[rev-vdW-DF2] Al(N(CH3)2)2Cl* → Al(N(CH3)2)2* + Cl* on the Al/Rh-terminated RhAl(110) surface (remark: this method missed its lab check): activation energy from the adsorbed reactant = 0.52 eV, TS energy vs. gas-phase reactant = -2.23 eV
[rev-vdW-DF2] the reaction AlH2(N(CH3)3)* → AlH(N(CH3)3)* + H* on Rh(111) (remark: this method missed its lab check): activation energy from the adsorbed reactant = 0.05 eV
[RPBE//rev-vdW-DF2] the reaction Al(C2H5)Cl2* → Al(C2H5)Cl* + Cl* on Al/Co-terminated CoAl(110) (remark: the saddle is mainly another motion than the bond's breaking): activation energy from the adsorbed reactant = 0.02 eV, TS energy vs. gas-phase reactant = -0.73 eV
[rev-vdW-DF2] surface dissociation step CH3CCHCCH2* + * → CH3CCHCCH* + H* on Co/Si-terminated CoSi(100) (remark: this method missed its lab check): activation energy from the adsorbed reactant = 0.29 eV
[rev-vdW-DF2] reaction Ru(chd)(CO)3* → Ru(cyclo[CH2CHCHCHCHCH])(CO)3* + H* on Ru(10-11), chd: 1,3-cyclohexadiene (remark: this method missed its lab check): activation energy from the adsorbed reactant = 0.29 eV, TS energy vs. gas-phase reactant = -4.19 eV
[r2SCAN+rVV10//rev-vdW-DF2] decomposition of adsorbed CH3C(CH)CH to adsorbed CH3CCH and adsorbed CH on the Mo(110) surface (remark: the same calculation in rev-vdW-DF2 missed its lab check): activation energy from the adsorbed reactant = 0.24 eV
[r2SCAN+rVV10//rev-vdW-DF2] the reaction AlH2(N(CH3)2)* → AlH2* + N(CH3)2* on Al-terminated Al3Ta(110) (remark: the same calculation in rev-vdW-DF2 missed its lab check): activation energy from the adsorbed reactant = 1.07 eV, TS energy vs. gas-phase reactant = -1.67 eV
[RPBE//rev-vdW-DF2] SiH3SiH* → SiH3* + SiH* on Si-terminated tetragonal MoSi2(112): activation energy from the adsorbed reactant = 0.66 eV
[optB88-vdW//rev-vdW-DF2] dissociation of adsorbed SiCl2 into adsorbed SiCl and Cl on W(110) (remark: the same calculation in rev-vdW-DF2 missed its lab check; further bonds break past the saddle): activation energy from the adsorbed reactant = 0.04 eV, TS energy vs. gas-phase reactant = -2.92 eV
[optB88-vdW//rev-vdW-DF2] Cl loss from TiCl3* to give TiCl2* and Cl* on Si-terminated C49-TiSi2(021) (a axis shortest, b axis longest) (remark: the same calculation in rev-vdW-DF2 missed its lab check; the surface itself rearranges): activation energy from the adsorbed reactant = 0.43 eV
[RPBE//rev-vdW-DF2] surface reaction CCHCO(ads) → CHC(ads) + CO(ads) on CH3C-covered Ir(111) (4.8 CH3C per nm²), 1.03 nm² cell: activation energy from the adsorbed reactant = 0.87 eV, activation energy of the reverse reaction from the separately adsorbed products = 1.02 eV, transition-state energy relative to that on the clean surface, both referenced to the gas phase = 0.72 eV
[r2SCAN+rVV10//rev-vdW-DF2] reaction Ni(CO)4* → Ni(CO)3* + CO* on Ni/Si-terminated NiSi(111) precovered with 2.6 H per nm², 1.16 nm² cell (remark: the same calculation in rev-vdW-DF2 missed its lab check on clean surfaces' barriers; an adsorbed state may be short-lived; only an estimate, as no saddle converged): activation energy from the adsorbed reactant = 0.04 eV
[rev-vdW-DF2] decomposition of adsorbed CH3CH(CH2)NC(CH3)NC(CH2)CH3 to adsorbed CH3C(CH2)NC(CH3)N and adsorbed CH3CHCH2 on the Cu(111) surface (remark: this method missed its lab check): activation energy from the adsorbed reactant = 1.22 eV
[r2SCAN+rVV10//rev-vdW-DF2] elementary step PtCl* → Pt* + Cl* on the Si-terminated (011) facet of PtSi (indexed in the cell with b < a < c) (remark: the same calculation in rev-vdW-DF2 missed its lab check; an earlier saddle may be higher): activation energy from the adsorbed reactant = 0.45 eV
[rev-vdW-DF2] the reaction CNH2* → CNH* + H* on Al-terminated γ-TiAl(110) (remark: this method missed its lab check): activation energy from the adsorbed reactant = 1.18 eV
[rev-vdW-DF2] reaction Ir(cod)* → Ir(cyclo[CCH2CH2CHCHCH2CH2CH])* + H* on Si-terminated IrSi(011) (axes b < a < c), cod: 1,5-cyclooctadiene (remark: this method missed its lab check): activation energy from the adsorbed reactant = 1.41 eV
[r2SCAN+rVV10//rev-vdW-DF2] reaction Mo((CH3)3CN)2(N(CH3)2)* → Mo((CH3)3CN)(N(CH3)2)* + (CH3)3CN* on Mo/N-terminated β-Mo2N(001) (remark: the same calculation in rev-vdW-DF2 missed its lab check; the program warned about an electronic state; the barrier may be too low, as DFT didn't follow the whole path): activation energy from the adsorbed reactant = 1.07 eV
[RPBE//rev-vdW-DF2] surface dissociation step CNH* + * → CN* + H* on Co/Si-terminated CoSi2(110): activation energy from the adsorbed reactant = 1.00 eV
[optB88-vdW//rev-vdW-DF2] the reaction Al(N(CH3)2)3Br* → Al(N(CH3)2)2Br* + N(CH3)2* on Al-terminated Al3Ti(110) (remark: the same calculation in rev-vdW-DF2 missed its lab check): activation energy from the adsorbed reactant = 0.50 eV
[RPBE//rev-vdW-DF2] Hf(NH)Cl3(ads) → HfCl3(ads) + NH(ads) on mixed-terminated (Hf/N) HfN(100) (remark: only an estimate, as no saddle converged): activation energy from the adsorbed reactant = 2.48 eV
[optB88-vdW//rev-vdW-DF2] surface dissociation step Al(CH3)2ClF* + * → Al(CH3)2Cl* + F* on Al/Ir-terminated IrAl(110) (remark: the same calculation in rev-vdW-DF2 missed its lab check): activation energy from the adsorbed reactant = 0.95 eV